| formula | system | method | shortest Pt-Pt distance within the cluster [Å] | shortest distance to a surface C atom [Å] | net Bader charge on the cluster [e] | net Hirshfeld spin moment on the cluster [μB] | adhesion energy against the free cluster frozen in this shape (positive if bound) [eV] |
|---|---|---|---|---|---|---|---|
| supported Pt_3 cluster on bare TiC(100) | most favorable lying-down configuration | r²SCAN+rVV10 | 2.62 | 1.93 | -0.99 | 0.0 | 10.50 |